## Mn3Sn2S2 (manganese tin sulfide) in R-3m
PBEsol results
largest spin moment on one atom: 1.738 μB

## HfZrNi2Si4 (hafnium zirconium nickel silicide) in P4mm, at 2 GPa
r2SCAN results
volume: 15 Å³ per atom

## TlAuCdS2 (thallium gold cadmium sulfide) in P2/c, on the lattice of TlAgCdS2
PBEsol results
bulk modulus: 28 GPa

## MgLaAu2Zn2 in C2/m
PBEsol results
remark: doubtful: it relaxed to a cell whose proportions differ from the given one's by over 8%; without LO-TO splitting
highest zone-center phonon: 216 cm⁻¹

## RbIrAsO6 in P312
SCAN results
density of states within about 0.2 eV of the Fermi level: 0.323 states/eV per atom
spin polarisation near the Fermi level: 64.51 %
largest spin moment on one atom: 1.309 μB

## hexagonal WC in P-6m2, +1.2% uniaxial strain along [1-100]
r²SCAN+SOC results
density of states within about 0.2 eV of the Fermi level: 0.136 states/eV per atom
energy relative to the unstrained cell: 2.991 meV/atom
uniaxial stress, positive in tension: 7.575 GPa

## intermetallic Li2PdAl in F-43m
PET-OMat-S (machine-learned potential) results
shear modulus (Hill average): 28.93 GPa
Young's modulus (Hill average): 75.77 GPa
elastic constant C11: 86.21 GPa
elastic constant C12: 56.38 GPa
elastic constant C44: 44.98 GPa
Poisson's ratio (Hill average): 0.310

## CsInCl3 (cesium indium chloride) in Pm-3m
PBEsol results
density of states within about 0.2 eV of the Fermi level: 0.178 states/eV per atom